DFT results

[PET-OMAD-S (machine-learned potential)] La4Pt2AuPb in Pmm2: energy of mixing from La4Au3Pb and La4Pt3Pb in the Pmm2 structure = 9.641 meV/atom